Calculated properties

| Crystal | System | Functional | Remark | Vibrational frequency of Br in the fixed host (lowest of three modes) [cm⁻¹] | Vibrational frequency of Br in the fixed host (middle of three modes) [cm⁻¹] | Vibrational frequency of Br in the fixed host (highest of three modes) [cm⁻¹] |
|---|---|---|---|---|---|---|
| one bromine atom introduced into the amorphous Ru50Ta50 structure | in one cell, at the highest saddle of the easiest endless path, with nearby atoms Ru 2.43, Ta 2.49, Ta 2.50, Ru 2.53, Ta 2.62, Ru 2.70, Ru 2.76 Å away | DFT-r2SCAN | a learned potential made the glass; no mode is imaginary here, as the unstable one also moves the host | 118 | 186 | 260 |